Simulation summary

Calculations on a substitutional Co impurity at the Zr site in ordered PbZr$_{0.5}$Ti$_{0.5}$O$_3$ in R3m, rhombohedral with hybrid DFT (HSE06) (remark: this method missed its lab check on levels) yield a zero phonon line (electron capture at charge -1) of 2.63 eV, a relaxation energy (electron capture at charge -1) of 1.11 eV, a mean phonon energy (electron capture at charge -1) of 66 meV, a classical barrier to nonradiative capture (electron capture at charge -1) of 0.52 eV, an emission peak if radiative (electron capture at charge -1) of 1.52 eV and an emission width at 300 K (electron capture at charge -1) of 0.69 eV. With DFT-PBEsol, we obtain for W on the Al site at the Σ11 (113)[1-10] symmetric tilt grain boundary in L1_2 Al$_3$Sc (Γ = 1/1.11 atoms/nm²) (remark: not checked against measurements) a Rice-Wang change in the work of separation per solute atom (negative if embrittling) (solute at its most stable site on either fracture surface) of 0.23 eV. Calculations on the loss of cyclo[CCH$_2$CH$_2$CHCHCH$_2$CH$_2$CH] from adsorbed Ir(cyclo[CCH$_2$CH$_2$CHCHCH$_2$CH$_2$CH]), leaving adsorbed Ir and adsorbed cyclo[CCH$_2$CH$_2$CHCHCH$_2$CH$_2$CH], on iridium(111) covered beforehand with 3.9 N per nm² (cell cross-section 1.03 nm^2) with optB88-vdW//rev-vdW-DF2 (remark: the same calculation in rev-vdW-DF2 missed its lab check on clean surfaces' barriers; the layer rearranges into a higher form than its reference, and a lower one may exist; a lower path may have been missed; DFT didn't follow the whole path; the saddle is mainly another motion than the bond's breaking) yield a reverse activation barrier from the separately adsorbed products of 1.42 eV. Calculations on bulk ZnTe (F-43m) in which Br substitutes for 6.25% of the Te (N_Br = 1.1×10²¹ cm⁻³) (ordered doping with neutral centers, lattice parameters constrained to undoped r2SCAN+rVV10 values, excluding spin-orbit coupling) with DFT (r2SCAN) (remark: not checked against measurements; the band is ill-defined at some k-points; the mass is rough, as the band is strongly mixed) yield a band velocity relative to the undoped band's (corrected for the array's band folding, at the Fermi surface) of 0.90. With rev-vdW-DF2 on r2SCAN+rVV10 geometries, we obtain for the reaction Si-Si + HCl → Si-Cl + H-Si of one molecule with one Si-Si bond in H$_{12}$Si$_{108}$ model of a-Si:H with 10% H (for one 2.37 Å bond taken as typical, between an attacked Si with 4 Si nearest neighbours and a leaving Si with 4, at 90°, 96° and 116° to the bond) (remark: the same calculation in r2SCAN+rVV10 missed its lab check on reaction energies; a learned potential made the glass; some cells of the glass have a lower form; the molecule splits at another bond first) a reaction energy (from the free gas and the empty glass, negative if favourable) of 0.89 eV. With RPBE, we obtain for the CsCl-type RuAl Σ3 (111)[1-10] symmetric tilt boundary with Ni replacing Al (1.62 solute atoms/nm²) (remark: not checked against measurements) a segregation energy from the same sort of site in bulk RuAl (negative if bound) (most stable site) of -0.31 eV. Calculations on antisite B on the N sublattice complexed with a substitutional Al impurity at the B site in hexagonal BN (at the measured lattice, charge +1, spin 1/2, about Cs symmetry, nucleus: B with 2 N at 1.40 to 1.46 Å and 1 B at 1.60 Å, 1.6 Å from the atom with the most spin, mean of 2 alike) with hybrid DFT (HSE06) yield a quadrupole coupling eQVzz/h of ¹¹B of 3.92 MHz, a field-gradient asymmetry η of 0.27, a net spin on the atom (in its Voronoi cell) of 0.030 electrons, a net s spin on the atom (in its PAW sphere) of -0.004 electrons and a net p spin on the atom (in its PAW sphere) of -0.004 electrons. Calculations on the gas-phase silylation InF3 + Si2Cl6 → In(SiCl3)F2 + SiCl3F with PBE0-D3(BJ)//ωB97X-D3(BJ) (remark: not checked against measurements) yield a reaction enthalpy at 298 K of -138.2 kJ/mol. With PBEsol molecular dynamics, we obtain for one impact of a neutral 25 eV Xe atom on Mo(110) with 0.5 ML O in threefold hollows, (2×1) (incident along the normal, on a line that passes 0.97 Å from Mo 0.1 Å below the top and 1.70 Å from Mo at the top, slab at 0 K) (remark: not checked against measurements; one trajectory, not a mean) a kinetic energy of the reflected Xe of 1.91 eV and a share of its energy that the reflected Xe keeps of 7.7 %. With harmonic transition-state theory on optB88-vdW//rev-vdW-DF2, we obtain for the reaction Ru(CH2CHCH2)2(cod)* → Ru(CH2CHCH2)(CH2CCH2)(cod)* + H* on Ru(0001) precovered with 7.5 O per nm² (1.59 nm² cell, cod: 1,5-cyclooctadiene) (remark: the same calculation in rev-vdW-DF2 missed its lab check on clean surfaces' barriers; any barrier to entering the layer is left out; may be too fast, as any rise to the separated fragments isn't counted) a log10 of the reaction probability per collision from the gas (300 °C, if the layer doesn't block it) of -0.1. With optB88-vdW//rev-vdW-DF2, we obtain for the reaction PtI* → Pt* + I* on Pt(111) (remark: the same calculation in rev-vdW-DF2 missed its lab check) an activation barrier from the adsorbed reactant of 0.42 eV. Calculations on the reaction Ga(Me2amd)2* + F* + H(Me2amd)(g) → Ga(Me2amd)3* + HF(g) (Me2amd = N,N'-dimethylacetamidinate) at a top Ga atom (originally bonded to 5 F) on GaF$_3$(01-12), fivefold site (2.01 nm^2 surface supercell) with HSE06-D3(BJ)//r2SCAN+rVV10 (remark: not checked against measurements; a state may be metastable) yield a reaction energy of the ligand's uptake of 0.97 eV. Calculations on an O atom (bonded to 4 In; 2.83 Å from the defect) at interstitial H (charge +1; as a hydroxyl; nearest metals In at 2.7 Å, In at 2.7 Å, In at 2.9 Å, Zn at 3.1 Å and In at 3.1 Å) in amorphous phase of In-Ga-Zn-O with 10:1:1 cation stoichiometry with LAK on r2SCAN geometries (remark: such values missed their lab check; a learned potential made the glass) yield a quadrupole coupling C_Q of ¹⁷O of -1.51 MHz. With HSE06 on r2SCAN geometries, we obtain for the recoil ejection of N from the surface of clean GaN(10-10) surface (primary knock-on atom N in the topmost position, 3 N–Ga bonds to the slab, directed along the normal toward vacuum, 0.99 nm² cell, 0 K) (remark: not checked against measurements) a frozen-atom removal energy (to take neutral N far away with every atom frozen) of 6.98 eV. With DFT (r2SCAN), we obtain for an In atom (bonded to 6 O; 3.95 Å from the defect) at an O vacancy holding one H (charge +1; as H on metal; the missing O was bonded to 3 In and 1 Zn; nearest metals Zn at 2.0 Å, In at 2.1 Å, In at 2.2 Å, In at 2.8 Å and In at 3.5 Å) in amorphous In-Zn mixed oxide with a molar In-to-Zn ratio of 2:1 (remark: such values missed their lab check, which had only other elements; a learned potential made the glass) a quadrupole coupling C_Q of ¹¹⁵In of 185 MHz and a field-gradient asymmetry η of 0.63. With HSE06-D3(BJ)//r2SCAN+rVV10, we obtain for the reaction AlH2* + F* → Al vacancy + AlH2F(g) at a top Al atom (originally bonded to 6 F) on α-AlF$_3$(01-12) at its sixfold-coordinated site (1.92 nm^2 surface supercell) (remark: not checked against measurements) a desorption energy of the etch product of 4.57 eV. Calculations on a single Pd adatom at a close-packed step of V(110) with transition-state theory on r2SCAN+rVV10 with PBEsol's prefactor (remark: this method missed its lab check on barriers) yield a rate per path of hopping along the step's foot (25 °C) of 1e+06 s⁻¹, a rate per path of hopping along the step's foot (100 °C) of 1.9e+07 s⁻¹, a rate per path of hopping along the step's foot (250 °C) of 5.2e+08 s⁻¹ and a rate per path of hopping along the step's foot (400 °C) of 3.3e+09 s⁻¹. With PBE0-D3(BJ)/SMD//B3LYP-D4, we obtain for Si-O bond scission in Si(CH$_3$)$_2$(OH)-OSiH$_3$ (low-k OSG cluster model) by aqueous HF in the presence of H$_3$PO$_4$ (associative mechanism, not the lowest pathway located, 3 additional explicit waters, preformed etchant complex at 1 mol/L) (remark: this method missed its lab check) a Gibbs energy barrier at 25 °C (largest rise from the reactants or any minimum reached first) of 79.0 kJ/mol. Calculations on GeH(SiH$_3$)(OH)-SiH$_3$ Ge-Si bond oxidation by peracetic acid (PAA) with HF in water, cluster model of SiGe (3 extra explicit H2O, preassociated etchant at 1 mol/L, multistep oxidation) with r2SCAN-D4/SMD//B3LYP-D4 (remark: this method missed its lab check; the change with temperature is unreliable; ωB97M-V's barriers for Ge and SiGe are far above those from measured etch rates) yield a log10 of the Eyring rate per bond in s⁻¹ (80 °C, 1 mol/L of preassociated etchant) of 3.1. With optB88-vdW//rev-vdW-DF2, we obtain for adsorbed N(CH$_3$)$_2$ → adsorbed CH$_3$NCH$_2$ + adsorbed H on θ-CuAl$_2$(101) with Al/Cu termination (remark: not checked against measurements) a reaction energy (each species adsorbed separately) of 0.47 eV. With HSE06-D3(BJ)//r2SCAN+rVV10, we obtain for the reaction SnI2* + F* + HI(g) → SnI3* + HF(g) at a top Sn atom (originally bonded to 6 F) on SnF$_4$(001) facet (1.65 nm^2 surface supercell) (remark: not checked against measurements; a state may be metastable) a reaction energy of the ligand's uptake of -0.09 eV. With PBEsol on HSE06 geometries, we obtain for a substitutional Cr impurity at the La site in hexagonal La$_2$O$_3$ in P-3m1, trigonal (charge +1, spin 1, about C3v symmetry, nucleus: O with 1 Cr at 1.82 Å and 3 La at 2.40 to 2.41 Å, 1.82 Å from the atom with the most spin) an isotropic ¹⁷O hyperfine coupling a of 0.81 MHz, an axial ¹⁷O hyperfine coupling b (A∥ = a + 2b) of 4.88 MHz, a quadrupole coupling eQVzz/h of ¹⁷O of -3.83 MHz and a net spin on the atom (in its Voronoi cell) of 0.070 electrons. Calculations on the Si–Si bond of the Si cluster SiH$_2$(OH)–SiH$_3$ oxidized by aqueous CH3C(O)OOH in the presence of HF (3 extra explicit H2O, preassociated etchant at 1 mol/L, multistep oxidation) with ωB97M-V/SMD//B3LYP-D4 (remark: this method missed its lab check; the change with temperature is unreliable) yield a Gibbs energy barrier at 80 °C (largest rise from the reactants or any minimum reached first) of 96.6 kJ/mol and a log10 of the Eyring rate per bond in s⁻¹ (80 °C, 1 mol/L of preassociated etchant) of -1.4. With rev-vdW-DF2//r2SCAN+rVV10, we obtain for HfCp(NMe2)3 adsorbed on hydroxylated wurtzite ZnO(0001), with 5.6 bridging OH per nm² (molecularly adsorbed at 0.92 per nm²) (remark: not checked against measurements; partly dissociated, with a bond stretched by over 18%; the slab has an unscreened polarization field; a bond of the surface opens) an adsorption energy (negative if bound) of -1.99 eV. Calculations on an ordered monolayer of the alkyne C8H6 (R-C≡CH → RCC* + ½ H2, R = phenyl) on bare Cu(100) (5.26 molecules per nm², 2 per cell) with BEEF-vdW on rev-vdW-DF2 geometries (remark: not checked against measurements) yield a reaction energy per molecule (from the uncoated surface and the gas, negative if favourable) of -0.56 eV and a work function of the uncoated surface of 4.74 eV. With RPBE, we obtain for an ordered alloy with Nb substituting for 1 of 16 W atoms in W in Im-3m, cubic (uncharged W$_{15}$Nb ordered cell, symmetry Pm-3m, pulled along [100] under uniaxial stress) (remark: not checked against measurements; earlier instabilities weren't tested) an ideal tensile strength (first peak of the true stress) of 27.8 GPa and an engineering tensile strain at the peak stress of 15 %. Calculations on polar orthorhombic (Pca21) Hf0.5Zr0.5O2 (clamped to the polar phase's (011) plane at +1% biaxial strain, in its own lowest orientation, one quasi-random Hf16Zr16O64 cell) with r2SCAN+rVV10 (remark: not checked against measurements) yield a shortest edge of the pseudocubic cell of 5.042 Å, a middle edge of the pseudocubic cell of 5.072 Å and a longest edge of the pseudocubic cell of 5.303 Å. With HISS, we obtain for a Si vacancy near the interface of nitrided SiO2 on the polar faces of 4H-SiC (3.2 Å into the 4H-SiC from interface 1, the Si face, (0001), of 4H-SiC against nitrided SiO2, at a site bonded to 4 C) (remark: one site in one model; the defect moves or rebonds away from this site; its rebonding leaves an atom further out short of a bond; a broken-symmetry spin state; the same calculation in HSE06 missed its lab check) an effective correlation energy U (charge +1) of 0.94 eV and an effective correlation energy U (charge 0) of 0.10 eV. Calculations on a surface O atom (bonded to 3 In, and to Ga of the adsorbate; 0.4 Å below the adsorbate-free surface's top heavy atom) beside the adsorbed product of the step O-H* + GaMe3 → O-GaMe2* + CH4 on hydroxylated cubic bixbyite In$_2$O$_3$(111) (3.4 bridging OH/nm²) (surface coverage 0.56 nm⁻²) with HSE06 ΔSCF on r2SCAN+rVV10 geometries (remark: its lab check passed, but had no case like this; the product may have lower forms) yield a core-level O 1s binding energy (from the vacuum level of the adsorbate-free surface, calibrated to one measured line) of 534.14 eV and a core-level O 1s binding-energy shift (relative to the substrate's own line) of 0.32 eV. With HSE06 ΔSCF on r2SCAN+rVV10 geometries, we obtain for a surface Al atom (bonded to F and 3 N; 1.7 Å below the adsorbate-free surface's top heavy atom; one of 2 alike) beside intact adsorbed MoO2Cl2 on AlN(0001), with three F for every four top Al atoms (coverage 1.00 per nm²) (remark: its lab check passed, but had no case like this; the slab has an unscreened polarization field; the slab's own field lowers the top's lines by roughly 0.55 eV against the substrate's; its calibration, in a metal, may not carry over; a bond of the surface opens) a core-level Al 2p3/2 binding energy (from the vacuum level of the adsorbate-free surface, calibrated to one measured line) of 79.53 eV. Calculations on an O atom (bonded to 3 Ga and 1 Zn at 1.84 to 2.14 Å) in amorphous Ga-Zn mixed oxide with a molar Ga-to-Zn ratio of 5:1 (melt-quench model no. 7, without defects) with LAK on r2SCAN geometries (remark: such values missed their lab check; a learned potential made the glass) yield a quadrupole coupling C_Q of ¹⁷O of 2.86 MHz. With PBEsol ΔSCF on r2SCAN+rVV10 geometries, we obtain for a C atom (bonded to H and 2 C; one of 4 alike) of intact adsorbed benzotriazole on distorted cubic TaN(100) without adsorbates (surface coverage 0.65 nm⁻²) (remark: its lab check passed, but had no case like this; the thin slab distorts; the surface is metastable, as it has a lower form; the slab is probably too thin, so it may be 0.4 eV off) a core-level C 1s binding energy (from the Fermi level, calibrated to one measured line) of 284.88 eV.